At the HSE06 level, Ga substituting for Ge in La2Ir4GeAs3 (P-4m2) (1 in 4) shows a density of electronic states g(E) within roughly 0.4 eV on either side of the Fermi level of 0.367 states/eV per atom.

According to LDA, B2 PdAl (Pm-3m) has a density of electronic states g(E) within roughly 0.4 eV on either side of the Fermi level of 0.338 states/eV per atom.

According to MS1, a neutral Pd-on-Al antisite in BaPdZnAl (R3m) (32-atom cell) has a density of electronic states g(E) within roughly 0.4 eV on either side of the Fermi level of 0.622 states/eV per atom.

According to r²SCAN+D3(BJ), Bi substituting for Sn (site 2 of 2) in ZrNbSn2S8 (Pm) (1 in 8) has a density of electronic states g(E) within roughly 0.4 eV on either side of the Fermi level of 0.186 states/eV per atom.

At the HSE06 level, LaFeSi (P4/nmm) shows a density of electronic states g(E) within roughly 0.4 eV on either side of the Fermi level of 0.621 states/eV per atom.

At the rev-vdW-DF2 level, La3YPt8 (Cm) (remark: doubtful: the average over energy may be far from the value at the Fermi level itself, and can even change the other way) shows a density of electronic states g(E) within roughly 0.4 eV on either side of the Fermi level of 0.495 states/eV per atom.

According to HSE06, a Pt_Au center (11-fold site) in Ag₇Au₄ (P-6m2) (1/16 substitution) has a density of electronic states g(E) within roughly 0.4 eV on either side of the Fermi level of 0.249 states/eV per atom.

At the vdW-DF2 level, a Mn_Fe center in Ruddlesden-Popper Fe₂Sr₃O₆ (1/8 substitution) (remark: not the ground state) shows a density of electronic states g(E) within roughly 0.4 eV on either side of the Fermi level of 0.480 states/eV per atom, a spin polarization around the Fermi energy of -56.28 %, a M_tot per cell of 32.96 Bohr magnetons and a largest atomic spin magnetic moment of 3.441 Bohr magnetons.

According to AM05, RuScK₂O₆ (Fm-3m) has a density of electronic states g(E) within roughly 0.4 eV on either side of the Fermi level of 0.398 states/eV per atom.

At the r²SCAN+D3(BJ)-ATM level, a neutral Agᵢ center in Ag₁₆Ca₆N (Im-3m) (46 atoms/cell) shows a density of electronic states g(E) within roughly 0.4 eV on either side of the Fermi level of 0.344 states/eV per atom.

At the r²SCAN level, Fe substituting for Co in RhCo3 (P63/mmc) (1 in 18) shows a density of electronic states g(E) within roughly 0.4 eV on either side of the Fermi level of 0.815 states/eV per atom, a spin polarization around the Fermi energy of -62.54 %, a M_tot per cell of 38.77 Bohr magnetons and a largest atomic spin magnetic moment of 2.955 Bohr magnetons.

According to r²SCAN+D3(BJ)-ATM, cubic MoBaO₃ has a density of electronic states g(E) within roughly 0.4 eV on either side of the Fermi level of 0.381 states/eV per atom.